First-principles data

Ag2Ta2Se5S [Cm] was studied in DFT-r2SCAN, where its density of states within about 0.2 eV of the Fermi energy equals 0.027 states/eV per atom. Within HSE06@PBE, cubic LaAlO<sub>3</sub> [Pm-3m] ((001)-plane biaxial strain: +1%) is found to have a calculated band gap E<sub>g</sub> of 4.96 eV. When unstrained LaAlO3 (perovskite) is measured, the band gap is 5.6 eV (d-state bandgap). Co<sub>2</sub>NiRuAl<sub>4</sub> [Pmm2] was studied in MACE-MPA-0 (machine-learned potential), where its atomic volume equals 12.3 Å^3/atom. Within DFT-PBEsol, V<sub>2</sub>Rh<sub>3</sub> [Immm] is found to have an atomic volume of 13.3 Å^3/atom. SnGe3C6 [I-4m2] was studied in MS1, where its density of states within about 0.2 eV of the Fermi energy equals 0.020 states/eV per atom. BAl<sub>3</sub>P<sub>3</sub>As [P3m1] was studied in DFT-HSE06, where its formation energy from the elements equals -0.39 eV atom⁻¹. Within DFT-PBEsol, Sr<sub>2</sub>ZrSnO<sub>6</sub> [P4/mmm] is found to have a formation energy from the elements of -2.85 eV atom⁻¹. Co<sub>2</sub>Pt<sub>4</sub>AuNi [P4mm] was studied in HSE12, where its calculated band gap E<sub>g</sub> equals 0.00 eV. Within DFT-PBEsol, YAg<sub>2</sub>Ga<sub>2</sub> [I4/mmm] is found to have a formation energy from the elements of -0.31 eV atom⁻¹. C<sub>6</sub>H<sub>7</sub>NO<sub>3</sub> [P2<sub>1</sub>/m] (pressurized to 1.5 GPa) was studied in r2SCAN+rVV10, where its CBM effective mass equals 2.57 m_0. Within mBJ, Sn<sub>3</sub>P<sub>4</sub> [P-43m] ((111)-plane biaxial strain: +1.6%) is found to have a harmonic mean of the directional hole effective masses of 0.369 m_0 and an optical transition energy (median) of 3.995 eV. Hf<sub>2</sub>Si<sub>3</sub>N<sub>5</sub> [I4/mmm] was studied in SCAN, where its calculated band gap E<sub>g</sub> equals 0.00 eV. FeCl<sub>2</sub>F<sub>6</sub> [R-3] was studied in r2SCAN+D3(BJ), where its crystallographic density D<sub>x</sub> equals 3.017 g/cc and its lattice constant c equals 8.766 Å. Within WC, Ta<sub>3</sub>Pd<sub>2</sub> [I4/mmm] (remark: doubtful: it includes the strain energy of another functional's geometry) is found to have a formation energy from the elements of -0.31 eV atom⁻¹. Fe<sub>3</sub>CoPt<sub>4</sub> [C2/m] was studied in DFT-r2SCAN, where its density of states within about 0.2 eV of the Fermi energy equals 0.483 states/eV per atom, its spin polarization near E<sub>F</sub> equals -40.08 % and its maximum spin magnetic moment on a single atom equals 3.257 μB. Within r2SCAN+D3(BJ), C<sub>7</sub>H<sub>3</sub>F<sub>2</sub>N [P2<sub>1</sub>/m] (pressurized to 1 GPa) is found to have a longest N bond length in the first coordination shell of 1.156 Å and a relative volume variation of -6.819 %. In3GaP3As [Cm] was studied in DFT-PBEsol, where its formation energy from the elements equals -0.22 eV atom⁻¹. ScFeAl<sub>2</sub> [Cmcm] (FM) was studied in DFT-r2SCAN, where its density of states within about 0.4 eV of the Fermi energy equals 0.571 states/eV per atom, its spin polarization near E<sub>F</sub> equals -14.85 % and its maximum spin magnetic moment on a single atom equals 1.716 μB. Within DFT-r2SCAN, UNi<sub>2</sub>In [Fm-3m] (+3.6% biaxial (001) strain at constant perpendicular cell length) is found to have an average nearest-neighbor distance of 2.848 Å, a minimum first-shell coordination distance d<sub>min</sub> of Ni of 2.848 Å and a longest Ni bond length in the first coordination shell of 2.848 Å. KMgBiI<sub>6</sub> [P312] ((0001)-plane biaxial strain: +1%) was studied in DFT-r2SCAN, where its calculated band gap E<sub>g</sub> equals 3.12 eV. Within GLLB-SC, ZnTe [P6<sub>4</sub>22] (pressurized to 6 GPa) is found to have a CBM effective mass of 0.23 m_0. Measurements on ZnTe (cubic, F-43m) at ambient pressure find an electron mass of 0.122 m_e. ZrTi<sub>6</sub>Sn<sub>4</sub> [R-3m] (+2% biaxial (0001) strain at constant perpendicular cell length) was studied in MS1, where its density of states within about 0.4 eV of the Fermi energy equals 1.032 states/eV per atom. Ag<sub>15</sub>P<sub>4</sub>S<sub>16</sub>Cl<sub>3</sub> [I-43d] ((110)-plane biaxial strain: +3%) was studied in PET-OMAD-S (machine-learned potential) (remark: doubtful: the cells may differ in a second way, such as a distortion that only some of them made, so their differences needn't come from the stated change), where its strain energy per atom equals 4.086 meV atom⁻¹ and its avg. in-plane stress (+ = tension) equals 1.533 GPa. Within DFT-PBEsol, InMnVF<sub>6</sub> [P312] (-3.6% strain along [11-20], no Poisson relaxation) is found to have a calculated band gap E<sub>g</sub> of 0.00 eV. B33 CuZr was studied in EAM (force field), where its energy relative to the Cm phase equals 0.000 meV atom⁻¹. C<sub>7</sub>H<sub>6</sub>N<sub>4</sub>Te<sub>3</sub> [P-1] was studied in PET-MAD-S 1.6+D3(BJ) (machine-learned potential), where its formation energy from the elements equals 0.17 eV atom⁻¹. Ta<sub>2</sub>Nb<sub>3</sub>Hg [Cmmm] was studied in DFT-r2SCAN, where its Debye temperature from elastic wave velocities equals 266.0 K. Ti<sub>2</sub>NbAl<sub>5</sub> [I4/mmm] was studied in MS2, where its density of states within about 0.2 eV of the Fermi energy equals 0.585 states/eV per atom. Within DFT-r2SCAN, PdNi2AuIn6 [Pm] is found to have a density of states within about 0.2 eV of the Fermi energy of 0.242 states/eV per atom. Ba<sub>3</sub>CaRu<sub>2</sub>S<sub>9</sub> [P-3m1] was studied in DFT-r2SCAN, where its density of states within about 0.4 eV of the Fermi energy equals 0.715 states/eV per atom. Within r2SCAN+rVV10, Sr<sub>2</sub>Ti<sub>2</sub>Bi<sub>2</sub>OF<sub>2</sub> [I4/mmm] is found to have an atomic volume of 20.0 Å^3/atom. Within DFT-HSE06, NbCoSe2 [P-4m2] (+2.4% biaxial strain in the (001) plane) is found to have a net magnetization of 0.14 μ_B/atom.